interfacial N dangling bond backed by two Ga and one Al, with F added, in Si3N4 on the polar faces of Al0.25Ga0.75N, at a depth of 1.1 Å in Al0.25Ga0.75N, measured from interface 2 between its N face (000-1) and Si3N4 by HSE06 (remark: one site in one model; the site was built around H, so may be tight; a lower structure may be missing; not checked against measurements) => binding energy (positive if bound) relative to interstitial F 6.0 Å into the Al0.25Ga0.75N, Fermi level at mid-gap of Al0.25Ga0.75N 1.01 eV